Calculated properties

* rhombohedral Ag<sub>6</sub>Zn<sub>2</sub>Al<sub>3</sub> in #166: r2SCAN real part of the dielectric function at 633 nm -26, imaginary relative permittivity (2nk) at 633 nm 18
* BiHgN in C2/m: r2SCAN+rVV10 real part of the dielectric function at 633 nm 7.1, imaginary relative permittivity (2nk) at 633 nm 17
* tetragonal WPt<sub>2</sub>Zn in #123: r2SCAN real part of the dielectric function at 633 nm -5.3, imaginary relative permittivity (2nk) at 633 nm 21
* tetragonal Th<sub>4</sub>AmO<sub>10</sub> in #139: r2SCAN real part of the dielectric function at 633 nm 4.7, imaginary relative permittivity (2nk) at 633 nm 0.35
* orthorhombic Y<sub>2</sub>AgSi<sub>3</sub> in #44: r2SCAN real part of the dielectric function at 633 nm 1.8, imaginary relative permittivity (2nk) at 633 nm 17
* orthorhombic V<sub>5</sub>Ru<sub>3</sub> in #65: r2SCAN real part of the dielectric function at 633 nm 5.2, imaginary relative permittivity (2nk) at 633 nm 34
* monoclinic Hf<sub>2</sub>Sb<sub>3</sub>Te in #8: r2SCAN+rVV10 real part of the dielectric function at 633 nm 15, imaginary relative permittivity (2nk) at 633 nm 15
* orthorhombic ZrGaAl in #62: r2SCAN real part of the dielectric function at 633 nm 4.5, imaginary relative permittivity (2nk) at 633 nm 24
* tetragonal Ca<sub>4</sub>LaPd<sub>5</sub> in #123: r2SCAN real part of the dielectric function at 633 nm -9.5, imaginary relative permittivity (2nk) at 633 nm 11
* orthorhombic Nb<sub>14</sub>RuPd in #65: r2SCAN real part of the dielectric function at 633 nm -11, imaginary relative permittivity (2nk) at 633 nm 28
* NdMg3 in Fm-3m: r2SCAN real part of the dielectric function at 633 nm -1.1, imaginary relative permittivity (2nk) at 633 nm 17
* Ca2AgGe2 in C2/m: r2SCAN real part of the dielectric function at 633 nm 9.4, imaginary relative permittivity (2nk) at 633 nm 12
* Ho3WB7 in Cmcm: r2SCAN real part of the dielectric function at 633 nm 7.7, imaginary relative permittivity (2nk) at 633 nm 13
* tetragonal Sr<sub>2</sub>ScO<sub>4</sub> in #139: r2SCAN real part of the dielectric function at 633 nm 0.58, imaginary relative permittivity (2nk) at 633 nm 0.43
* orthorhombic CaBiO<sub>3</sub> in #62: r2SCAN real part of the dielectric function at 633 nm 4.2, imaginary relative permittivity (2nk) at 633 nm 2.9
* tetragonal ordered BaZn<sub>2</sub>Sn<sub>1.5</sub>Ge<sub>0.5</sub> in #115: r2SCAN real part of the dielectric function at 633 nm 8.2, imaginary relative permittivity (2nk) at 633 nm 23
* tetragonal MoCoZn<sub>2</sub> in #99: r2SCAN real part of the dielectric function at 633 nm 7.5, imaginary relative permittivity (2nk) at 633 nm 32
* ScZr2Ru4Al in R-3m: r2SCAN real part of the dielectric function at 633 nm 11, imaginary relative permittivity (2nk) at 633 nm 15
* LaNiRuSi2 in I-4m2: r2SCAN real part of the dielectric function at 633 nm 3.5, imaginary relative permittivity (2nk) at 633 nm 16
* hexagonal La<sub>2</sub>Pd<sub>2</sub>SiP in #187: r2SCAN real part of the dielectric function at 633 nm 0.94, imaginary relative permittivity (2nk) at 633 nm 13
* tetragonal ScCu<sub>4</sub>Zn<sub>2</sub> in #139: r2SCAN real part of the dielectric function at 633 nm -12, imaginary relative permittivity (2nk) at 633 nm 14
* NdRh3Si2 in P6/mmm: r2SCAN real part of the dielectric function at 633 nm 1.1, imaginary relative permittivity (2nk) at 633 nm 17
* orthorhombic SrZnIn<sub>2</sub> in #63: r2SCAN real part of the dielectric function at 633 nm -1.6, imaginary relative permittivity (2nk) at 633 nm 17
* La4MgZn3 in Pmmm: r2SCAN real part of the dielectric function at 633 nm -4.0, imaginary relative permittivity (2nk) at 633 nm 22